DFT results

* adsorbed SiH2Br on W(110): rev-vdW-DF2 shortest Si–W bond length between adsorbate and surface 2.49 Å, shortest H–W bond length between adsorbate and surface 1.84 Å, longest Si–H bond in the adsorbed species 1.77 Å, Si–Br bond length in the adsorbate 2.23 Å